Simulation summary

crystal, symmetry, system, method, hydrolysis energy (forming AsH3) [eV per H₂O]
Mo5As4, No. 87, anion: As, r²SCAN, 0.18